| crystal | system | method | remark | shortest adsorbate-surface H(ads)···N(surf) contact (non-bonded) [Å] | largest adsorption-induced change in Co-Co bond length [Å] | largest-magnitude change in Co-C bond length on adsorption (signed) [Å] |
|---|---|---|---|---|---|---|
| dicobalt hexacarbonyl tert-butylacetylene adsorbed on GaN(0001), with NH2 on three in four of the top Ga atoms and NH3 on the rest | coverage 0.95 × 10¹⁴ cm⁻², molecular state | r2SCAN+rVV10 | the slab has an unscreened polarization field | 2.06 | 0.016 | 0.013 |